DFT results

Task: estimate the r2SCAN result for Ca6Au5Ge (Cmmm).
Answer: DOS(EF) 0.48 per eV per atom

Task: estimate the r2SCAN result for Nb₁₁W₅ (Pm3̄m, No. 221).
Answer: volume 17 Å³/atom